Computed values

r²SCAN predicts that LaNiBi intermetallic (F-43m) has a highest polar longitudinal frequency of 145 cm-1. PBEsol+SOC gives monoclinic WP₂ a superconducting temperature at other mu star (0.10) of 0.24 K and a superconducting temperature at other mu star (0.16) of 0.00 K. r²SCAN+U predicts that Mn3(AsO4)2 (P21/c) has a mean on site force constant (Mn) of 136 N/m, a mean on site force constant (As) of 781 N/m and a mean on site force constant (O) of 252 N/m. r²SCAN gives Ca₁₁(CN₂)₂N₆ (P4₂/mnm) a vibrational free energy (50 K) of 67 meV/atom, a vibrational free energy (100 K) of 65 meV/atom, a vibrational free energy (200 K) of 55 meV/atom, a vibrational free energy (298 K) of 36 meV/atom, a vibrational free energy (600 K) of -58 meV/atom and a vibrational free energy (1000 K) of -237 meV/atom.